- CH3F adsorbed on Al-terminated Al3Ti(110): rev-vdW-DF2 (remark: this method missed its lab check) E_ads (negative if bound) -0.24 eV, formation energy (gas-phase references: CH4, HF, H2) 0.87 eV
- CpH adsorbed on Si-terminated CoSi2(111): optB88-vdW//rev-vdW-DF2 (remark: the same calculation in rev-vdW-DF2 missed its lab check) E_ads (negative if bound) -0.95 eV, E_form using CH4 gas and H2 gas as references 5.02 eV
- HCl adsorbed on Si-terminated tetragonal MoSi2(112) precovered with 3.2 CH per nm², surface cell area 1.24 nm²: optB88-vdW//rev-vdW-DF2 (remark: the same calculation in rev-vdW-DF2 missed its lab check on clean surfaces) E_ads (negative if bound) -0.33 eV, change in adsorption energy relative to the clean surface (positive = weaker binding) -0.03 eV
- XeF2 adsorbed on amorphous Al2O3 with 7.2 F per nm², coverage 0.90 per nm², intact: RPBE-D3//r2SCAN+rVV10 (remark: not checked against measurements; one small patch, and a learned potential made the glass; the surface is metastable, as it has a lower form; at best metastable, as a reacted form is lower in r2SCAN+rVV10) adsorption energy E_ads (negative = exothermic) -1.06 eV
- H2S adsorbed on fluorinated hexagonal La2O3(0001), with 15.0 F per nm², molecularly adsorbed at 0.83 per nm²: RPBE-D3//r2SCAN+rVV10 (remark: not checked against measurements; one of several forms of this termination; the surface is metastable, as it has a lower form) adsorption energy E_ads (negative = exothermic) -0.41 eV
- NiCp2 adsorbed on Si(100)-(2×1), with one OH and one H on each dimer, and every OH on the same side of the row, molecularly adsorbed at 0.85 per nm²: ωB97M-V//r2SCAN+rVV10 (remark: not checked against measurements; at best metastable, as a reacted form is lower in r2SCAN+rVV10) adsorption energy E_ads (negative = exothermic) -0.66 eV
- EtNH2 adsorbed on hydroxylated anatase TiO2(001), with 4.7 terminal OH per nm², molecularly adsorbed at 0.78 per nm²: RPBE-D3//r2SCAN+rVV10 (remark: not checked against measurements; the real surface's reconstruction is left out; at best metastable, as a reacted form is lower in r2SCAN+rVV10) adsorption energy E_ads (negative = exothermic) -1.02 eV
- AlMe2Cl adsorbed on hydroxylated rutile SnO2(110), with 4.7 terminal OH and 4.7 bridging OH per nm², molecularly adsorbed at 0.78 per nm²: RPBE-D3//r2SCAN+rVV10 (remark: not checked against measurements; depends on the slab's thickness; counts from the monomer, though the vapour can be largely dimers; at best metastable, as a reacted form is lower in r2SCAN+rVV10; a bond of the surface opens) adsorption energy E_ads (negative = exothermic) -1.48 eV
- CH3Cl adsorbed on Sc/Si-terminated ScSi(010) (axes c < a < b): RPBE//rev-vdW-DF2 (remark: the same calculation in rev-vdW-DF2 missed its lab check; the program warned about an electronic state) E_ads (negative if bound) -0.15 eV, formation energy (gas-phase references: CH4, HCl, H2) 0.79 eV
- trisilylamine adsorbed on AlN(0001), with NH2 on three in four of the top Al atoms and NH3 on the rest, molecularly adsorbed at 1.00 per nm²: RPBE-D3//r2SCAN+rVV10 (remark: not checked against measurements; the slab has an unscreened polarization field) adsorption energy E_ads (negative = exothermic) -0.50 eV
- benzaldehyde adsorbed on bare β-Mo2N(001), molecularly adsorbed at 0.69 per nm²: vdW-DF2 (remark: the same calculation in r2SCAN+rVV10 missed its lab check; the surface is metastable, as it has a lower form) adsorption energy E_ads (negative = exothermic) -2.00 eV
- Mo(CH2CHCH2)Cp(CO)2 adsorbed on Mo(110) precovered with 2.9 CH2CHCH2 per nm², surface cell area 1.75 nm²: r2SCAN+rVV10//rev-vdW-DF2 (remark: the same calculation in rev-vdW-DF2 missed its lab check on clean surfaces; the layer rearranges into a higher form than its reference, and a lower one may exist; an adsorbed state may be short-lived; the search may have missed a lower arrangement of the layer) E_ads (negative if bound) -2.86 eV
- F2/fluorinated m-ZrO2(-111) (18.0 F nm⁻²), molecularly adsorbed at 0.75 per nm²: rev-vdW-DF2//r2SCAN+rVV10 (remark: not checked against measurements; the surface is metastable, as it has a lower form; at best metastable, as a reacted form is lower in r2SCAN+rVV10) adsorption energy E_ads (negative = exothermic) -0.12 eV
- MoI4 adsorbed on Si-terminated Mo3Si(110): optB88-vdW//rev-vdW-DF2 (remark: the same calculation in rev-vdW-DF2 missed its lab check) E_ads (negative if bound) -3.94 eV, E_f [reference phases: Mo(s), HI(g), H2(g)] -5.21 eV
- (1,3-cyclohexadiene)(methylcyclopentadienyl)iridium adsorbed on bare Cu(111), molecularly adsorbed at 0.67 per nm²: rev-vdW-DF2 (remark: the same calculation in r2SCAN+rVV10 missed its lab check) adsorption energy E_ads (negative = exothermic) -0.70 eV
- MoOCl4/cubic TaN(100) adsorption system (bare surface, distorted), molecularly adsorbed at 0.65 per nm²: rev-vdW-DF2 (remark: the same calculation in r2SCAN+rVV10 missed its lab check; partly dissociated, with a bond stretched by over 18%; the thin slab distorts; the surface is metastable, as it has a lower form; at best metastable, as a reacted form is lower in r2SCAN+rVV10) adsorption energy E_ads (negative = exothermic) -6.60 eV
- cyclic CH2CH2CH2CH2CHCH adsorbed on the Pt(111) surface: rev-vdW-DF2 (remark: this method missed its lab check) E_ads (negative if bound) -1.50 eV, E_form using CH4 gas and H2 gas as references 3.73 eV
- TiF3 adsorbed on Si-terminated C49-TiSi2(021) (axes a < c < b): rev-vdW-DF2 (remark: this method missed its lab check; the surface itself rearranges) E_ads (negative if bound) -2.37 eV, E_f [reference phases: Ti(s), HF(g), H2(g)] -5.57 eV
- AlCl3 on low-cristobalite SiO2(101) with OSiMe3 and OH densities of 2.4 and 2.4 per nm², respectively, molecularly adsorbed at 0.61 per nm²: RPA+rSE@PBEsol//r2SCAN+rVV10 (remark: not checked against measurements; distant slab atoms move, so it may depend on the cell's size; one of several forms of this termination; counts from the monomer, though the vapour can be largely dimers) adsorption energy E_ads (negative = exothermic) -1.51 eV
- acetone adsorbed on bare NiSi(010), in the setting Pnma, whose b is the shortest axis, molecularly adsorbed at 0.89 per nm²: r2SCAN+rVV10 (remark: not checked against measurements; the thin slab distorts; the surface is metastable, as it has a lower form) adsorption energy E_ads (negative = exothermic) -2.41 eV
- chd adsorbed on Ru(0001) precovered with 9.8 O per nm², 1.02 nm² cell, chd: 1,3-cyclohexadiene: rev-vdW-DF2 (remark: this method missed its lab check on clean surfaces; the layer rearranges into a higher form than its reference, and a lower one may exist) E_ads (negative if bound) -1.48 eV, change in adsorption energy relative to the clean surface (positive = weaker binding) 0.99 eV
- Ge(100)-(2×1) with one H on each dimer atom and adsorbed NF3, molecularly adsorbed at 0.78 per nm²: rev-vdW-DF2//r2SCAN+rVV10 (remark: not checked against measurements; at best metastable, as a reacted form is lower in r2SCAN+rVV10) adsorption energy E_ads (negative = exothermic) -0.13 eV
- TiCl4 on a suspended single layer of WSe2, molecularly adsorbed at 0.66 per nm²: RPA+rSE@PBEsol//r2SCAN+rVV10 (remark: not checked against measurements) adsorption energy E_ads (negative = exothermic) -0.47 eV
- HfCl4 adsorbed at the bare (-111) face of monoclinic HfO2, molecularly adsorbed at 0.76 per nm²: RPA+rSE@PBEsol//r2SCAN+rVV10 (remark: not checked against measurements; partly dissociated, with a bond stretched by over 18%) adsorption energy E_ads (negative = exothermic) -3.59 eV